Computed values

Nd6O7Se2 [P-3m1] was studied in HSE06 (remark: 4f levels left out), where its calculated energy gap equals 3.11 eV.
CsCa8Ga9Ta2Si6TeO42 [P1] was studied in r2SCANh, where its volume equals 12.6 Å³/atom.
ordered In0.9375Ga0.0625N [I-43m] was studied in the study of doping limits (r2SCAN+rVV10, against HSE06's band edges), where its lowest Fermi level attainable by p-type doping, referenced to the VBM equals 0.15 eV and its n-type doping limit (E_CBM − EF) equals -3.09 eV.
Cu3AsO4 [Cm] (NM calculation) was studied in HSE06+D3, where its enthalpy of formation equals -0.70 eV per atom.
MgSiSe3 [Cmc21] was studied in rev-vdW-DF2, where its magnetic moment equals 0.00 Bohr magnetons per atom.
Sc8V7O28(NO4) [I-42m] was studied in HSE06, where its volume equals 11.4 Å³/atom.
Fe3Co4Ga [Im-3m] was studied in r²SCAN, where its shear modulus μ equals 114 GPa and its E-modulus equals 288 GPa.
Within r²SCAN, BeAl35C26As [Cm] is found to have a shear modulus μ of 119 GPa and an E-modulus of 288 GPa.